DFT results

* zincblende scandium(III) nitride [F-43m, No. 216]: DD-RSH-CAM strong optical absorption onset E_onset at 10 μm⁻¹ 4.225 eV, reflectance (589 nm) 17.04 %, real refractive index (589 nm) 2.406, imaginary refractive index (589 nm) 0.000, real refractive index (193 nm) 3.248, imaginary refractive index (193 nm) 1.119 [experimental value: ScN (Fm-3m): refractive index 2.46]
* In2PAs [R3m, No. 160], Si_P (site 1 of 4), 1 in every 12 substituted: DFT-PBEsol (remark: doubtful: it relaxed to a cell whose proportions differ from the given one's by over 8%) substitutional energy 1.50 eV
* LaYAgZn [P4mm], Sr substituting for Y, 1 in 8: DFT (r2SCAN) density of states within about 0.4 eV of the Fermi energy 0.834 states/eV per atom
* silicon ditelluride (SiTe2), Al_Si in a sheet, 1 in every 8 substituted: hybrid DFT (HSE06) E_vac − EF 5.57 eV
* TiAgCuAl [P4mm, No. 99], neutral V_Al, 32 atoms per supercell: vdW-DF-cx density of states within about 0.4 eV of the Fermi energy 0.775 states/eV per atom
* In3AlP4 [R-3m], (11-20) surface, 9.5 Å film: r2SCAN+D4 E_vac − EF 4.92 eV
* TiMoB4 [P6/mmm, No. 191], O_B, 1 in every 16 substituted: DFT (r2SCAN) density of states within about 0.4 eV of the Fermi energy 0.297 states/eV per atom
* CaMgS2(001) slab [Cmcm, No. 63], d_slab = 10.9 Å: DFT-PBEsol electron affinity (EA) 2.07 eV
* Be7FeCu8 [I4/mmm, No. 139], dopants on nearby sites: DFT (r2SCAN) density of states within about 0.4 eV of the Fermi energy 0.299 states/eV per atom, spin polarisation near the Fermi level -20.33 %, net spin magnetic moment per cell 5.466 Bohr magnetons, largest local spin magnetic moment μ_spin 2.826 Bohr magnetons
* Mg2NbIn [P4/mmm, No. 123], neutral Mg_In, 32 atoms per supercell: hybrid DFT (HSE06) density of states within about 0.4 eV of the Fermi energy 0.310 states/eV per atom
* Cs2PdI2Cl4(100) slab [I4/mmm, No. 139], d_slab = 16.1 Å: DFT (r2SCAN) ionisation energy 6.62 eV
* Fe5Co3NiPd [Cm, No. 8]: MACE-MPA-0 (machine-learned potential) (remark: doubtful: the cell and its end members may not have kept one structure) enthalpy of mixing ΔH_mix from the C2/m end members Fe5Co3Ni2 and Fe5Co3Pd2 8.064 meV atom⁻¹
* Li4BaAs2 [R-3m], Si substituting for As, 1 in 14: DSH calculated maximum bandgap in the neighbourhood of the Fermi energy 0.963 eV, calculated E_gap (HOMO-LUMO) 0.000 eV
* perovskite yttrium orthoscandate, Co_Sc, 1 in every 8 substituted: DFT (r2SCAN) substitutional energy 6.69 eV
* SrCaZnPAs [Cmc21, No. 36], In_Zn, 1 in every 6 substituted: DFT (r2SCAN) cell parameter a 4.276 Å, lattice constant b 16.65 Å, unit-cell edge length c 6.855 Å, average distance from the impurity site to the 4 nearest atoms 2.668 Å, volume change per atom 1.416 %
* Nb2AsP [Imm2, No. 44]: PET-OMat-S (machine-learned potential) compression modulus 172 GPa
* U2Ni2Sn(100) slab [P4/mbm, No. 127], d_slab = 10.0 Å: MACE-MPA-0 (machine-learned potential) E_surf 1.61 J/m^2
* Ca6ZnGa [I4/mmm, No. 139]: SG4 (remark: doubtful: it includes the strain energy of another functional's geometry) enthalpy of formation -0.16 eV/atom
* Cr2As [P4/nmm, No. 129]: MS0 (remark: doubtful) density of states within about 0.2 eV of the Fermi energy 0.462 states/eV per atom, spin polarisation near the Fermi level -44.54 %, largest local spin magnetic moment μ_spin 1.862 Bohr magnetons [experimental value: ordered moment 1.34 μB (Cu2Sb type, for Cr, site M(II))]
* SrPtIn, (001) film, about 14 Å thick (on the ordered crystal's own axes), with Cu for the outermost Pt: hybrid DFT (HSE06) E_vac − EF 3.34 eV
* Y3Sc2AlN6(010) slab [C2/m, No. 12], d_slab = 14.7 Å: SG4 ionisation energy 2.67 eV
* In2AsSb(110) slab [I-42d, No. 122], d_slab = 6.7 Å: r2SCAN+SOC (remark: doubtful: it includes the strain energy of another functional's geometry) E_surf 0.53 J/m^2
* NpCu2Ge2 [I4/mmm, No. 139]: DFT-PBEsol cell parameter a 3.997 Å, unit-cell edge length c 10.21 Å
* W3Mo3RuIr [R3, No. 146], neutral V_Ir, 32 atoms per supercell, pure elements as reference: DFT-PBEsol energy of formation 3.87 eV